* otherwise clean AlAs(001)-c(4×4)β, reaction Cl* → Cl(g) (desorption of a radical) at a surface As atom, a neighbouring As bears nothing, the dimer is the middle one of its block, 1.28 nm² cell: HSE06-D3(BJ)//r2SCAN+rVV10 (remark: not checked against measurements; includes a rearrangement of the surface; the surface rearranged as it relaxed) desorption reaction energy 1.92 eV
* GaN, Ca<sub>Ga</sub>-Mn<sub>Ga</sub> associate, total spin moment of 4 μB in the -1 charge state and 5 μB in the -2 charge state: r2SCAN + one-dimensional multiphonon theory with HSE06 coupling (remark: the pair isn't bound at some charges; from an extrapolated curve; other routes probably dominate; such values missed their lab check badly, and real capture can be far faster) σ<sub>p</sub> (direct multiphonon, 300 K, q = -2) 2.9e-23 cm²
* the reaction MoCp2Cl2(g) + 10/3 O3(g) → Mo(s) + Cl2(g) + 10 CO(g) + 5 H2(g): ωB97M(2) with measured sublimation enthalpies (remark: the same calculation in ωB97M-V missed its lab check) enthalpy of reaction at 298 K -16.78 eV
* AlN, Ir<sub>Al</sub> center, defect charge -1, electron spin 3/2, point symmetry close to C_3v: r2SCAN on HSE06 geometries combined contribution of all aluminum atoms to the net spin magnetisation 0.23 electrons, combined contribution of all iridium atoms to the net spin magnetisation 1.87 electrons, combined contribution of all nitrogen atoms to the net spin magnetisation 0.90 electrons
* β-Si3N4(0001) with 6.0 NH2 and 6.0 NH per nm², then modified (NH2 replaced by Br: 0.7 per nm²), recoil ejection of SiBr from the surface, SiBr recoiling as a unit along the outward normal, bound to the surface by 3 Si–N bonds, its Si initially 2.30 Å below the uppermost atom, 1.50 nm² supercell at 0 K: RPBE on r2SCAN geometries (remark: not checked against measurements) energy required to fully detach neutral SiBr without re-optimisation of either fragment 11.27 eV
* dried amorphous SiO<sub>2</sub> surface with strained, exposed Si and a free OH density of 1.4 nm⁻², C atom (bonded to H and 2 C; one of 5 alike) of intact adsorbed SiPh(OMe)3, adsorption density 0.69 nm⁻²: r2SCAN ΔSCF on r2SCAN+rVV10 geometries (remark: its lab check passed, but had no case like this; one small patch, and a learned potential made the glass; the surface is metastable, as it has a lower form; at best metastable, as a reacted form is lower) C 1s binding energy (referenced to the vacuum level of the adsorbate-free surface, calibrated to one measured line) 290.88 eV
* TaCl<sub>5</sub> on the clean rutile TiO<sub>2</sub>(110) surface, coverage 0.87 per nm², reacted: split into TaCl4 (on O and Ti) and Cl (on Ti), 1 Ta-Cl bond opened: HSE06-D3//r2SCAN+rVV10 (remark: not checked against measurements; depends on the slab's thickness; other products may be lower) reactive chemisorption energy, gas-phase reference (negative = exothermic) -3.03 eV
* the reaction Cu(Me-amd)* → Cu* + Me-amd* on Al-terminated θ-CuAl2(001) precovered with 6.2 C2H5 per nm², 1.46 nm² cell, Me-amd: N,N'-dimethylacetamidinate: harmonic transition-state theory on rev-vdW-DF2 (remark: this method missed its lab check on clean surfaces' barriers; the surface itself rearranges; the layer rearranges into a higher form than its reference, and a lower one may exist; the layer has a lower arrangement that the search missed; the barrier may be far too high, as the path may not begin at the reactant's lowest pose; the saddle has no imaginary mode on a rigid slab; may be too fast, as any rise to the separated fragments isn't counted) log10(k<sub>1</sub>/s⁻¹), forward step, T = 200 °C 7.5, log10(k<sub>1</sub>/s⁻¹), forward step, T = 300 °C 8.2, log10(k<sub>1</sub>/s⁻¹), forward step, T = 400 °C 8.7
* F-terminated amorphous HfO<sub>2</sub> (6.7 F nm⁻²), Mo atom (bonded to 2 O and 2 Cl, and to F of the surface) of intact adsorbed MoO2Cl2, adsorption density 0.84 nm⁻²: r2SCAN+rVV10 (remark: one small patch, and a learned potential made the glass; the surface is metastable, as it has a lower form; at best metastable, as a reacted form is lower) bond length d(Mo-O) 1.71 Å, d<sub>min</sub>(Mo–Cl) 2.23 Å, longest Mo–Cl bond length 2.26 Å, Mo(adsorbate)-F(surface) bond distance 2.18 Å, height h above the top non-H atom of the adsorbate-free slab -0.2 Å
* fcc Rh Σ5(001) twist GB with Ni solute, replacing Rh, 2.77 solute atoms per nm²: DFT-PBEsol (remark: the functionals differ on the solute's moment) μ(Ni solute) 0.00 μB
* Ga<sub>7</sub>AlAs<sub>8</sub> (F-43m), Cr<sub>Ga</sub> center, ordered alloy, Wyckoff position 4a, coordinated by 4 As at an average distance of 2.46 Å: r2SCAN with HSE06 band edges (remark: spin-orbit coupling matters here, and is left out; less sure for a partly filled d or f shell; this method missed its lab check) (0/1+) defect level above the top of the valence band 0.34 eV, (0/1+) defect level below the bottom of the conduction band 1.15 eV, (1-/0) defect level above the top of the valence band 0.88 eV, (1-/0) defect level below the bottom of the conduction band 0.60 eV
* Si(111), with one Cl on each top Si atom, etch step (*Si)2SiCl2 + Cl(g) → (*Si)SiCl3 + *Si• (Cl• breaking the Si-Si back bond; once the site has reacted with 1 Cl2), 1.15 nm² cell: HSE06-D3(BJ)//r2SCAN+rVV10 with a CCSD(T) cluster correction (remark: this method missed its lab check on barriers; an adsorbed atom starts beneath the surface; includes the strain of a crowded layer; semilocal DFT tends to lower or remove radicals' barriers; without the halogen atom's spin-orbit coupling) ΔE<sub>TS</sub> (relative to the separated reactants) 0.56 eV